{"compound": "clean m-HfO2(-111)", "system": "C atom (in C6H16NSi; bonded to 3 H and C; one of 4 alike) of reacted SiH3(NiPr2) (split into C6H16NSi (on O) and H (on Hf)), θ = 0.76 nm⁻²", "method": "PBEsol ΔSCF on r2SCAN+rVV10 geometries", "remark": "not checked against measurements; other products may be lower", "C 1s binding energy shift relative to C bonded to 3 H and C in gas-phase SiH3(NiPr2) [eV]": -0.23}
{"compound": "clean RuAl(110)", "system": "C atom (in C14H17Ru; bonded to 2 C and Ru, and to Ru of the surface) of reacted Ru(EtCp)2 (split into C14H17Ru (on Al and Ru) and H (on Ru)), θ = 1.00 nm⁻²", "method": "PBEsol ΔSCF on r2SCAN+rVV10 geometries", "remark": "not checked against measurements; other products may be lower", "C 1s binding energy shift relative to C bonded to H, 2 C and Ru in gas-phase Ru(EtCp)2 (1.43, 1.43 and 2.18 Å from its heavy neighbors), with the adsorbate-free surface's work function added [eV]": -0.66}
{"compound": "(2×2)-O_hcp/Ru(0001) at θ_O = 0.25", "system": "C atom (in C2H5; bonded to 3 H and C) of reacted GaEt3 (split into C4H10Ga (on Ru) and C2H5 (on Ru)), θ = 0.99 nm⁻²", "method": "PBEsol ΔSCF on r2SCAN+rVV10 geometries", "remark": "not checked against measurements; other products may be lower", "C 1s binding energy shift relative to C bonded to 3 H and C in gas-phase triethylgallium, after adding the work function of the adsorbate-free surface [eV]": -1.29}
{"compound": "clean NiAl(110)", "system": "C atom (bonded to 3 H and Al; one of 2 alike) of intact adsorbed AlMe2(OiPr), θ = 1.08 nm⁻²", "method": "PBEsol ΔSCF on r2SCAN+rVV10 geometries", "remark": "not checked against measurements", "C 1s XPS chemical shift from C bound to 3 H and one Al in gas-phase (CH3)2AlOCH(CH3)2, with the work function of the surface before adsorption added [eV]": -1.92}